DFT results

## double perovskite Ba2YSbO6, Mo_Sb defect, 1 in 4
r²SCAN results
remark: doubtful: the run may have ended in a false, metastable or unconverged electronic or spin state
substitution energy: -1.0 eV